HSE06 predicts that the Ge(Si)–V(Si) pair in elemental silicon (in its lowest form at each charge) (remark: the spin is unsure; it may have changed its form; a charge isn't stable at this strain) has a thermodynamic transition level +1/0 above the valence band edge for -2% biaxial strain on (001), in the most stable defect orientation of -0.360 eV.